DFT results

| Formula | Case | Method | Remark | Result |
|---|---|---|---|---|
| reaction Ir(hfac)(CO)2* → Ir(hfac)(CO)* + CO* on Ir(111) precovered with 5.6 CO per nm² | 1.61 nm² cell, hfac: hexafluoroacetylacetonate | optB88-vdW//rev-vdW-DF2 | the same calculation in rev-vdW-DF2 missed its lab check on clean surfaces' barriers | transition-state energy relative to the adsorbed reactant 0.21 eV; transition-state energy referenced to the vapor-phase reactant -1.39 eV; transition-state energy relative to that on the clean surface, both referenced to the gas phase 1.15 eV |
| the reaction CHOH* → CH* + OH* on Al/Cu-terminated θ-CuAl2(101) | - | r2SCAN+rVV10//rev-vdW-DF2 | the same calculation in rev-vdW-DF2 missed its lab check | transition-state energy relative to the adsorbed reactant 0.42 eV |
| the reaction Mo(C6H6)2* → Mo(C6H6)* + C6H6* on Mo(321) precovered with 10.8 NH per nm² | 1.67 nm² cell | RPBE//rev-vdW-DF2 | an adsorbed state may be short-lived; it may split as it lands; a lower path may have been missed; the reactant is unbound in this method, so this means little | transition-state energy relative to the adsorbed reactant 2.26 eV |
| SiCl2I_ad → SiClI_ad + Cl_ad on TiSi2(021) (C49 phase, Si termination, axes b > c > a) | - | optB88-vdW//rev-vdW-DF2 | the same calculation in rev-vdW-DF2 missed its lab check; the surface itself rearranges; a bond is so stretched that an adsorbate may be little more than its pieces; further bonds break past the saddle | transition-state energy relative to the adsorbed reactant 0.03 eV |
| the reaction Rh(acac)(cod)* → Rh(cod)* + acac* on Rh(111) precovered with 15.9 Zn per nm² | 1.57 nm² cell, acac: acetylacetonate, cod: 1,5-cyclooctadiene | r2SCAN+rVV10//rev-vdW-DF2 | the same calculation in rev-vdW-DF2 missed its lab check on clean surfaces' barriers; the slab's lower magnetic state isn't used | transition-state energy relative to the adsorbed reactant 0.10 eV; transition-state energy referenced to the vapor-phase reactant -0.94 eV |
| reaction Ni(acac)2* → Ni(acac)* + acac* on Ni/Si-terminated NiSi(111) precovered with 2.6 N(CH3)2 per nm² | 1.54 nm² cell, acac: acetylacetonate | rev-vdW-DF2 | this method missed its lab check on clean surfaces' barriers; the layer rearranges into a higher form than its reference, and a lower one may exist; an adsorbed state may be short-lived; a lower path may have been missed; DFT didn't follow the whole path | transition-state energy relative to the adsorbed reactant 0.02 eV |
| scission of surface-bound CHCHCC into surface-bound CHCC and CH on the Si/Ti termination of Ti5Si3(0001) | - | RPBE//rev-vdW-DF2 | the program warned about an electronic state; a much lower path may exist | transition-state energy relative to the adsorbed reactant 1.80 eV |
| SiH2I2* → SiHI2* + H* step on Si-terminated CoSi2(111) at a PF3 precoverage of 1.8 nm⁻² | 1.12 nm² cell | rev-vdW-DF2 | this method missed its lab check on clean surfaces' barriers | transition-state energy relative to the adsorbed reactant 0.52 eV; reverse reaction barrier with respect to separately adsorbed products 1.50 eV |
| reaction Ni(tmeda)(C2H5)Cl* → Ni(tmeda)(C2H4)Cl* + H* on Ni(111) | tmeda: tetramethylethylenediamine | r2SCAN+rVV10//rev-vdW-DF2 | the same calculation in rev-vdW-DF2 missed its lab check | transition-state energy relative to the adsorbed reactant 0.62 eV |
| reaction AlH2(dmap)* → AlH(dmap)* + H* on Al-terminated NiAl(100) | dmap: 1-dimethylamino-2-propoxide | r2SCAN+rVV10//rev-vdW-DF2 | the same calculation in rev-vdW-DF2 missed its lab check | transition-state energy relative to the adsorbed reactant 0.63 eV; transition-state energy referenced to the vapor-phase reactant -3.04 eV |
| reaction Si2H6* → 2 SiH3* on Ru(10-15) precovered with 2.4 Me-amd per nm² | 1.69 nm² cell, Me-amd: N,N'-dimethylacetamidinate | r2SCAN+rVV10//rev-vdW-DF2 | the same calculation in rev-vdW-DF2 missed its lab check on clean surfaces' barriers; an adsorbate has partly split; an adsorbed state may be short-lived; it may split as it lands; the barrier may be far too high, as the path may not begin at the reactant's lowest pose; only an estimate, as no saddle converged | transition-state energy relative to the adsorbed reactant 0.62 eV |
| SiCH3(a) → CH3(a) + Si(a) on the Pt(111) facet | - | RPBE//rev-vdW-DF2 | - | transition-state energy relative to the adsorbed reactant 1.82 eV |
| elementary step HCN* → CH* + N* on Si-terminated WSi2(112) (tetragonal phase) at an initial N* coverage of 12.1 nm⁻² | 1.24 nm² cell | RPBE//rev-vdW-DF2 | the surface itself rearranges; the layer rearranges into a lower form than its reference; the layer has a lower arrangement that the search missed; the barrier may be too high, as the path starts above the reactants' lowest state; the saddle has no imaginary mode on a rigid slab; counts from the reactant's rearranged layer; the top may be too high, as its layer is in a higher form than the reactant's; may include a further rebuilding of the surface; a lower path, on which other bonds change too, may exist; the barrier may be too low, as DFT didn't follow the whole path | transition-state energy relative to the adsorbed reactant 2.14 eV |
| CH3CH2CH3* → CH3CH2CH2* + H* step on the (001) face of Al/Cu-terminated η2-CuAl, indexed with b < c < a | - | r2SCAN+rVV10//rev-vdW-DF2 | the same calculation in rev-vdW-DF2 missed its lab check | transition-state energy relative to the adsorbed reactant 1.45 eV; transition-state energy referenced to the vapor-phase reactant 1.12 eV |
| the reaction SiH4* → SiH3* + H* on Si-terminated TaSi2(10-12) precovered with 7.9 CH3 per nm² | 1.53 nm² cell | RPBE//rev-vdW-DF2 | the surface itself rearranges; the layer rearranges into a higher form than its reference, and a lower one may exist; it may split as it lands; the layer has a lower arrangement that the search missed; the reactant is unbound in this method, so this means little | transition-state energy relative to the adsorbed reactant 0.23 eV |
| the reaction Mo((CH3)3CN)2(NH3)* → Mo((CH3)3CN)2* + NH3* on Mo/N-terminated β-Mo2N(001) | - | rev-vdW-DF2 | this method missed its lab check; the program warned about an electronic state | transition-state energy relative to the adsorbed reactant 0.28 eV |